Simulation summary

Task: estimate the revTPSS result for the ytterbium palladium silicide YbPd₂Si₂ (space group I4/mmm).
Answer: mean density of states in a window of roughly ±0.4 eV centred on E_F 0.520 states/eV per atom

Q: What does rMS-RPBEl give for the (001) surface plane of hafnium chromium phosphide HfCrP (space group Pnma) (3.7 Å film) (remark: doubtful)?
A: The total magnetic moment per atom is 0.20 Bohr magnetons per atom.